Simulation summary

At the r2SCAN meta-GGA level, BiGa3ZrHf in Cmcm, No. 63 shows a volume of 19.9 A^3/atom.